Simulation summary

Q: What does HSE06+D3 give for Bi4Te3Se3 in R3m?
A: The magnetic moment is 0.00 μB per atom.

Task: estimate the Ziman's formula (on r²SCAN's electron-phonon coupling, with PBEsol's spin-orbit correction) result for Hf2AlC MAX phase in P63/mmc.
Answer: rise of the phonon-limited resistivity with temperature at 300 K 0.388 % per K

Q: What does DFT-HSE06 give for AlGa2Te3 in C2/m?
A: The calculated least direct gap is 1.99 eV.

Q: What does r²SCAN+rVV10 give for the (011) YSe5 surface in Cmcm?
A: The surface energy is 0.24 J/m².

Q: What does DFT-r2SCAN give for AuSc3N in Imma?
A: The calculated band gap is 0.00 eV.

Q: What does r²SCAN+rVV10 give for the (010) In2Sr3Ge surface in Cmcm?
A: The surface energy is 0.48 J/m².

Q: What does DFT-r2SCAN give for Ca4GeN4 in P-1?
A: The bulk modulus is 97 GPa.

Q: What does DD-RSH-CAM with spin-orbit coupling give for tetragonal CsN3?
A: The calculated band gap is 7.60 eV.

Q: What does r²SCAN+U with independent particles and HSE06's gap, where absorption reaches 1 per μm give for FeO in C2/c (gap: HSE06, wavelength: 496, thickness: 200) (remark: 1.16 eV above the gap)?
A: The photon energy at which absorption reaches 1 per μm is 3.41 eV.

Q: What does r²SCAN+rVV10 give for Zn2Ac3Si4 in C2/m?
A: The shear modulus is 61 GPa and the Young's modulus is 146 GPa.

Task: estimate the phonons alone in r²SCAN, at 300 K result for AlMoSi in P3212.
Answer: mean free path of electrons at 300 K in r2SCAN, with any correction for spin-orbit coupling 4.4 nm and phonon-limited resistivity at 300 K 47.00 μΩ cm

Q: What does DFT-r2SCAN give for Hf2SnC MAX phase in P63/mmc?
A: The phonon-limited resistivity at 300 K along the best direction in r2SCAN is 12.82 μΩ cm.

Task: estimate the DFT-r2SCAN result for Ga10MgO16 in R3m.
Answer: volume 10.4 Å³ per atom

Task: estimate the r²SCAN+U result for Ca3Mn2Si3O12 in I41/a.
Answer: formation energy -3.03 eV per atom

Q: What does DFT-r2SCAN give for the (112) tetragonal perovskite HfSrO3 surface?
A: The surface energy is 1.51 J/m².

Q: What does DFT-r2SCAN give for the (20-1) FeMnSi2 surface in P21?
A: The surface energy is 1.98 J/m².

Q: What does DFT-r2SCAN give for Zr4Pt2N in Fd-3m?
A: The root-mean-square Fermi velocity is 2.10 10⁵ m/s, the plasma frequency along a is 1.03 eV, the plasma frequency along b is 1.03 eV and the plasma frequency along c is 1.03 eV.

Q: What does DFT-r2SCAN give for CuCo2Ge2 in Pnma (wavelength: 633, thickness: 10)?
A: The least plasma energy over polarisations is 2.11 eV, the ratio of the second-greatest to the greatest of the three principal plasma energies is 0.55, the reflectance at 633 nm is 53 %, the plasmonic quality −ε1/ε2 at 633 nm is 0.04, the lightness L* is 75 and the redness a* is 2.

Task: estimate the DFT-HSE06 result for CaPtO3 in Cmcm.
Answer: lattice thermal conductivity along a at 300 K by the Boltzmann equation in HSE06 47.26 W/(m K), lattice thermal conductivity along b at 300 K by the Boltzmann equation in HSE06 11.49 W/(m K), lattice thermal conductivity along c at 300 K by the Boltzmann equation in HSE06 22.57 W/(m K), free path beyond which half of the heat is carried at 300 K by the Boltzmann equation in HSE06 47.3 nm, mean lattice thermal conductivity with one isotope of each element at 300 K by the Boltzmann equation in HSE06 27.51 W/(m K) and share of the heat-carrying phonons' scattering that is by four-phonon collisions at 300 K by the Boltzmann equation in HSE06 5.1 %

Q: What does DFT-r2SCAN give for the (011) surface of HgCrO4 in Cmcm (no spin)?
A: The surface energy is 0.29 J/m².

Q: What does r²SCAN+rVV10 give for GeTe2 in P21/c?
A: The shear modulus is 7 GPa and the Young's modulus is 17 GPa.

Task: estimate the DFT-HSE06 result for Bi4CaO9 in Cmc21.
Answer: calculated least direct gap 1.25 eV, density 8.32 g/cm³ and energy above competing phases 18 meV/atom

Task: estimate the Boltzmann equation in the hybrid HSE06 result for Lu2MgTe4 in Fd-3m.
Answer: share of the lattice thermal conductivity that is tunnelling between modes at 300 K by the Boltzmann equation in HSE06 3.60 %, ratio of the best direction's lattice thermal conductivity to the worst's at 300 K by the Boltzmann equation in HSE06 1.00, lattice thermal conductivity in HSE06 at 300 K in the worst direction 3.55 W/(m K), mean width of the phonons, as a share of their frequency, at 300 K by the Boltzmann equation in HSE06 1.44 % and mean lattice thermal conductivity at 300 K by the Boltzmann equation in HSE06 3.55 W/(m K)

Q: What does DFT-HSE06 give for AlZn2CuS4 in I-42m?
A: The volume is 19.3 Å³ per atom.